Calculated properties

Within LDA (VWN), Al1 P3 Sc2 (#187) (at 5 GPa) is found to have a density of electronic states g(E) within roughly 0.2 eV on either side of the Fermi level of 0.198 states/eV per atom. YMnC (P4/nmm) was studied in PET-OMat-S (machine-learned potential), where its stiffness matrix element C44 equals 42.78 GPa, its Poisson's ratio (Hill) equals 0.274, its polycrystalline longitudinal elastic wave velocity vl equals 5.521 km/s, its isotropic aggregate VS equals 3.079 km/s and its θD from elastic constants equals 413.8 K. Within GGA-PBE, Ti2HfCN2 (P-3m1) is found to have a formation energy from the elements of -1.49 eV per atom. Al2 Fe1 In2 Tb1 (#63) was studied in GGA-PBE, where its a equals 4.110 Å, its unit cell dimension b equals 16.70 Å and its c lattice constant equals 6.960 Å. Within LDA, Na2 Te4 Zn3 (#215) is found to have a harmonic mean of the directional hole effective masses of 0.237 m₀. Within GGA-PBEsol, C3 Hf1 Si2 (#186) is found to have a formation energy from the elements of -0.08 eV per atom. Within HSE, In1 O4 Sc1 Zn1 (#160) (+1.5% uniaxial strain along [1-100]) is found to have a calculated electronic band gap of 3.43 eV. Ta6CP5 (P2/m) was studied in SevenNet-l3i5 (machine-learned potential), where its arithmetic mean of the Voigt and Reuss shear moduli equals 52.51 GPa and its polycrystalline Young's modulus (Hill) equals 142.1 GPa. Within SevenNet-0 (machine-learned potential), Ag1 Au1 In1 (#194) (remark: without LO-TO splitting) is found to have a highest optical phonon frequency at Γ of 152 cm-1. Within GGA-PBEsol, Na3As-type Na3Sb (+3% uniaxial strain along [1-100]) is found to have a strain energy per atom of 2.159 meV/atom and a uniaxial tensile stress (negative in compression) of 0.982 GPa. Within MACE-MPA-0 (machine-learned potential), Al4 Mo3 Ti3 (#38) is found to have a mean atomic volume of 15.9 Å3/atom. Within MACE-MPA-0+D3(BJ) (machine-learned potential), Li2Bi2SO3 (Imm2) is found to have a mean atomic volume of 18.4 Å3/atom. As2 Li2 Mg3 S1 (#123) was studied in PET-OMAD-S (machine-learned potential) (remark: without LO-TO splitting), where its highest optical phonon frequency at Γ equals 407 cm-1. Mo1 S2 Se2 W1 (#156) was studied in PBE+D3(BJ), where its mean atomic volume equals 18.5 Å3/atom. Hf1 O6 Zr2 (#5) (+2.4% uniaxial strain along [100]) was studied in AM05, where its calculated electronic band gap equals 4.76 eV. Hf1 Se1 Te1 (#156) was studied in rev-vdW-DF2, where its density equals 7.780 g/cm^3, its mean NN distance equals 2.742 Å, its a equals 3.826 Å, its c lattice constant equals 6.482 Å and its mean distance between the hafnium site and the 6 closest atoms equals 2.779 Å.